Simulation summary

[PBE] MgOs3B4 in Cmcm: crystallographic density D_x = 12.45 g cm⁻³, decomposition energy (negative if stable) = -7 meV atom⁻¹, E_coh = 6.69 eV/atom, density of states at the Fermi level = 0.33 per eV per atom